At the LAK level, Pt2CuIn [Pmmm] shows a V/N of 16.2 A^3/atom.